Calculated properties

According to r2SCAN+rVV10, AlCl3 adsorbed on a full inhibitor layer of aniline (bound by aniline → C6H6N* + ½ H2; 2.0 per nm²), less one molecule per cell, on clean (110) surface of tungsten (surface cell area 1.48 nm²) has a shortest adsorbate–surface Cl–W distance (Cl of the adsorbate, W of the surface) of 2.67 Å, a shortest adsorbate–surface Al–W distance (Al of the adsorbate, W of the surface) of 2.66 Å, a z-position of the precursor Al relative to the top heavy atom of the undisturbed layer of -0.1 Å and an adsorbate net charge from Bader analysis of -0.49 e.